Simulation summary

At the PET-OMat-S (machine-learned potential) level, ZrMg2Ga (I4/mmm) shows an enthalpy of formation of -0.10 eV atom⁻¹.